First-principles data

compound; space group; system; method; remark; result
MoF6 adsorbed on Si-terminated tetragonal MoSi2(112) precovered with 6.5 Cl per nm²; -; 1.24 nm² cell; r2SCAN+rVV10//rev-vdW-DF2; "the same calculation in rev-vdW-DF2 missed its lab check on clean surfaces; the surface itself rearranges; the layer rearranges into a higher form than its reference, and a lower one may exist; may include a further rebuilding of the surface"; surface binding energy of the adsorbate, Eb (negative if bound) -1.46 eV
a-In–Ga–Zn–O with cation ratio In:Ga:Zn = 1:1:2; -; "O atom (bonded to 1 In and 3 Zn; 3.32 Å from the defect) at an O vacancy (charge +2; the missing O was bonded to 2 In and 2 Zn; nearest metals Zn at 1.8 Å, In at 2.3 Å, In at 2.3 Å, Zn at 2.8 Å and Ga at 3.3 Å)"; r²SCAN; "such values missed their lab check; a learned potential made the glass"; "C_Q (e²qQ/h) of ¹⁷O 1.25 MHz; quadrupolar asymmetry parameter ηQ 0.50"
NO occupying one S site in an unsupported 1T-phase SnS2 monolayer; -; -; HSE; "a lower bound, as the guest's own compounds aren't counted; not checked against measurements"; "neutral-defect formation energy (tin-rich, N from gaseous N2, O from gaseous O2) 0.46 eV; neutral-defect formation energy (sulfur-rich, N from gaseous N2, O from gaseous O2) 1.14 eV"
4H-silicon carbide; P63mc, No. 186; fluorine–phosphorus defect pair (F(C)–P(C)), 4H polytype, charge +1, spin 1/2, on the quasi-cubic site of C and the quasi-cubic site of C, about C1 symmetry, nucleus: Si with 4 C at 1.87 to 1.90 Å, 2.98 Å from the atom with the most spin; DD-PBE0 on HSE06 geometries; the isotropic part lacks core polarization; "Fermi-contact hyperfine coupling a for silicon-29 -22.9 MHz; ²⁹Si dipolar hyperfine coupling T (A∥ = a_iso + 2T) -1.06 MHz"